DFT results

Al at the Σ5 (310)[001] symmetric tilt grain boundary in bcc W, substituting on the most open W site, one solute atom per 0.79 nm² by DFT (r2SCAN) (remark: this method missed its lab check) → energy change on moving the solute from a substitutional site in bulk W to the segregation site -0.06 eV